Computed values

At the HSE06 level, NiAs-type ScTe (P6₃/mmc) (under uniaxial strain of -2% in the [11̄00] direction) (remark: without LO-TO splitting) shows an ω_max(Γ) of 224 cm^-1.
According to PBEsol, Lu₄O (Pm3̄m) (remark: without LO-TO splitting) has an ω_max(Γ) of 294 cm^-1.
According to LDA, B2 AlCo (Pm3̄m) (applied [110]–[001] shear of +3.6%) (remark: without LO-TO splitting) has an ω_max(Γ) of 380 cm^-1.
At the HSEsol level, FeHf₂Mn₃ (R3̄m) (remark: doubtful; without LO-TO splitting) shows an ω_max(Γ) of 350 cm^-1.
At the PBEsol level, Ca3Zn2Ga (P4/mmm) (+1% biaxial strain in the (100) plane) (remark: without LO-TO splitting) shows an ω_max(Γ) of 175 cm^-1.
According to PET-OMAD-S (machine-learned potential), AsSeY₂ (Pmmn) (remark: without LO-TO splitting) has an ω_max(Γ) of 216 cm^-1.
According to PBEsol, Zn5OSe4 (I-4m2) (remark: without LO-TO splitting) has an ω_max(Γ) of 347 cm^-1.
According to r²SCAN, MoPtAl2 (P4/mmm) (-3% biaxial strain in the (001) plane, other dimensions held) (remark: without LO-TO splitting) has an ω_max(Γ) of 397 cm^-1.
According to PET-OMat-S (machine-learned potential), BrCl₃Li₄ (Pm3̄m) (+2.4% biaxial strain parallel to (001)) (remark: without LO-TO splitting) has an ω_max(Γ) of 316 cm^-1.
According to PET-OMAD-S (machine-learned potential), GaMgRhTi (F4̄3m) (remark: without LO-TO splitting) has an ω_max(Γ) of 331 cm^-1.
At the r²SCAN level, Rb2InAlS4 (P2/m) (remark: without LO-TO splitting) shows an ω_max(Γ) of 344 cm^-1.
At the PBEsol level, Na2FeO2 (P-3m1) (remark: not the ground state; without LO-TO splitting) shows an ω_max(Γ) of 455 cm^-1.